Calculated properties

1. CCHCCHCHCC* → CHCCHCHCC* + C* on Ru(10$\bar{1}$1): RPBE//rev-vdW-DF2 (remark: not checked against measurements) reaction energy (each species adsorbed separately) -0.55 eV